DFT results

With r²SCAN, we obtain for an extra Ti atom in amorphous La2O3 (charge +4, mean over cells' lowest sites) (remark: this method missed its lab check; a learned potential made the glass) a d_min(Ti–X), X = any neighbouring atom of 1.81 angstrom.

With r2SCAN on HSE06 geometries, we obtain for W on Hf's site next to Zr on Hf's site in monoclinic HfO2 [P21/c] (charge +1, spin 1/2, about C1 symmetry, nucleus: Zr with 7 O at 2.04 to 2.29 Å, part of the defect, 3.45 Å from the atom with the most spin) (remark: hardly checked against measurements for such a metal; the isotropic part is numerically unsure by about 3 MHz; the isotropic part lacks core polarization; in a test radical the isotropic part was over 25% off the all-electron value) a ⁹¹Zr Fermi contact term A_iso of -1.42 MHz.

Calculations on O-site Se (Se_O) in monoclinic zirconia [P2_1/c] (3-fold Zr-coordinated O site, mean distance 2.09 Å, total magnetic moment 0 μB for q = +4 and 1 μB for q = +3, metastable configuration for q = +4) with HISS + one-dimensional multiphonon theory with HSE06 coupling (remark: it has rearranged away from the named sites; one charge is never the lowest (negative U); the carrier moves to other atoms on the way, and a lower barrier may exist; other routes probably dominate; depends on where the coupling is taken; such values missed their lab check badly, and real capture can be far faster) yield an electron trapping cross-section at 300 K, direct multiphonon mechanism, trap charge +4 before capture of 1.2e-20 cm².

With HSE, we obtain for Zn-site Pd (Pd_Zn) in wurtzite zinc oxide [P6_3mc] (charge-state-specific ground-state geometry) (remark: not checked against measurements) a (1+/0) donor level above the valence band of 1.18 eV, a dε(+1/0)/dP, referenced to the VBM of -10 meV/GPa and a pressure derivative of the (+1/0) level depth below the conduction-band minimum of 26 meV/GPa.

With r2SCAN ΔSCF on r2SCAN+rVV10 geometries, we obtain for a C atom (bonded to 3 H and Al) of intact adsorbed AlMeCl2 on bare Cu(111) (coverage 1.14 per nm²) (remark: its lab check passed, but had no case like this) a C 1s core-level binding energy (CLBE, Fermi-level reference, aligned to one measured peak) of 283.01 eV.

With GGA-PBEsol, we obtain for (Ca, Si)-codoped w-AlN with Ca on 16.7% and Si on 16.7% of cation sites ((0001) layer under equibiaxial strain of +1%, one Al32Ca8Si8N48 special quasi-random cell, domain-wall-free polarity inversion through the h-BN-like layered structure) (remark: not checked against measurements) a polarization switching barrier of 377.4 meV per formula unit, an energy of the polarization-reversed state with respect to the starting state, for a fixed dopant arrangement of -6.7 meV per formula unit and a half of the polarisation reversal 2P_s along the c-axis of 122.1 μC cm⁻².

Calculations on the etch step (*O)3Si(OSi(CH3)3) + HF(g) + H2O(g) → (*O)2SiF(OSi(CH3)3) + *OH + H2O(g) (HF breaking the Si-O back bond, with H2O as the proton's relay) on silylated a-SiO2 (OSiMe3: 2.1 nm⁻², OH: 2.1 nm⁻²) (Si site, reactant r(Si-O) = 1.59, 1.61, 1.65, 1.65 Å, rupture of the 1.61 Å bond, A_cell = 1.45 nm²) with HSE06-D3(BJ)//r2SCAN+rVV10 (remark: not checked against measurements; a better way to the gas may need less; one patch of a glass that a learned potential made; one site of one small amorphous model) yield a desorption energy of the gas-phase product of 0.44 eV.

With r²SCAN, we obtain for polar orthorhombic (Pca21) HfO2 with Ba on 6.25% of the cation sites and compensating vacancies on 3.12% of the O sites ((111) film at +2% biaxial strain, one quasi-random Hf30Ba2O62 cell, uniform polarization reversal with oxygen crossing the cation planes, through Pbcm) (remark: not checked against measurements) a polarization switching barrier of 158.6 meV per formula unit, an energy of the polarization-reversed state with respect to the starting state, for a fixed dopant arrangement of 5.4 meV per formula unit and a half of the polarisation reversal 2P_s along the c-axis of 72.8 μC cm⁻².

Calculations on Si-site Cr (Cr_Si) in sinoite (disilicon dinitride oxide) (charge -2, spin 2, about C1 symmetry, nucleus: Si with 1 O at 1.65 Å and 3 N at 1.65 to 1.76 Å, 3.22 Å from the atom with the most spin) with HSE yield a Voronoi atomic spin population ρ of 0.010 electrons, a PAW-sphere s spin population of the atom of 0.003 electrons, a PAW-sphere p spin population of the atom of 0.004 electrons and a d-orbital spin population in the atom's PAW sphere of 0.002 electrons.

Calculations on a free-standing wire, 0.48 nm across and running along [10-10], of Cu2Al3 [P-3m1] (Al5Cu4 per period, 9 atoms in total) with PBEsol on rescaled r2SCAN geometries (remark: not checked against measurements; partly reconstructed from the ideal cut) yield an excess energy with respect to bulk at 0 K with metallic copper as the reference for surplus atoms of 1.157 eV atom⁻¹ and a nominal-area surface energy γ (0 K, excess atoms at the chemical potential of bulk Cu metal) of 1.55 J/m2.

Calculations on the dissociation of adsorbed CH3CH2I into CH3CHI* and H* on Ir(111) bearing 1.9 hexafluoroacetylacetonate per nm² (1.61 nm² cell, hfac: hexafluoroacetylacetonate) with harmonic transition-state theory on optB88-vdW//rev-vdW-DF2 (remark: the same calculation in rev-vdW-DF2 missed its lab check on clean surfaces' barriers; any barrier to entering the layer is left out) yield a log10 of the reactive sticking probability at 300 °C, assuming no blocking by the layer of -0.2.

Calculations on a Zn atom (bonded to 4 O; 3.98 Å from the defect) at an O vacancy (charge 0; the missing O was bonded to 2 Ga and 1 Zn; nearest metals Ga at 1.6 Å, Ga at 1.8 Å, Zn at 2.5 Å, Zn at 3.0 Å and Zn at 3.4 Å) in amorphous Ga-Zn mixed oxide with a molar Ga-to-Zn ratio of 1:5 with HSE06 on r2SCAN geometries (remark: such values missed their lab check; a learned potential made the glass; the sign means little, as η is near 1) yield a C_Q (e²qQ/h) of ⁶⁷Zn of 7.9 MHz.

Calculations on the reaction Ru(cymene)(chd)* → Ru(cyclo[CH2CHCHCHCHCH])(cymene)* + H* on Ru(10-11) (chd: 1,3-cyclohexadiene, cymene: p-cymene) with harmonic transition-state theory on rev-vdW-DF2 (remark: this method missed its lab check on barriers; an adsorbate's ring lies on the surface, and has nearly left its metal; a lower path, on which other bonds change too, may exist) yield a log10 k_b (s⁻¹ per site, unit coverages) at 300 °C of -24.3.

Calculations on initially bare Au(111), after adsorbing 4.6 Cl per nm² (0.87 nm² cell) with rev-vdW-DF2//r2SCAN+rVV10 (remark: r2SCAN+rVV10 missed its lab check on level shifts) yield a work function of 6.01 eV and a work function change relative to the unmodified surface of 0.57 eV.

Calculations on an N atom (in C4H12N2Si; bonded to 2 C and Si; accepting an H bond from N; one of 2 alike) of the adsorbed product of the step N-SiH(NMe2)2* + H → N-Si(NMe2)2* + H2 (earlier: SiH(NMe2)3 binds at N-H and loses NMe2 as HNMe2) on β-Si3N4(0001) surface with 6.0 NH2 and 6.0 NH groups per nm² (areal coverage of 0.67 per square nanometer) with HSE06 ΔSCF on r2SCAN+rVV10 geometries (remark: its lab check passed, but had no case like this; the product may have lower forms) yield a binding energy E_b of the nitrogen 1s level with respect to the vacuum level of the surface without adsorbates (calibrated to one measured line) of 402.71 eV and a N 1s chemical shift referenced to the substrate's own N 1s line of 2.28 eV.

With HSE, we obtain for Mg on Si's site next to O on C's site in 4H-SiC [P63mc] (in its lowest form at each charge) (remark: not checked against measurements) a ΔE_f (q = 0) at a hydrostatic volume change ΔV/V_0 = -1.5% of 91 meV, a ΔE_f (q = 0) at a hydrostatic volume change ΔV/V_0 = +1.5% of -93 meV, a change in defect formation energy at -2% biaxial strain in the (001) plane for charge state 0 of 244 meV, a change in defect formation energy at +2% biaxial strain in the (001) plane for charge state 0 of -294 meV, a formation enthalpy change of the defect in charge state 0 with uniaxial loading along [100] to -1% strain, preferred orientation of 41 meV and a formation enthalpy change of the defect in charge state 0 with uniaxial loading along [100] to +1% strain, preferred orientation of -60 meV.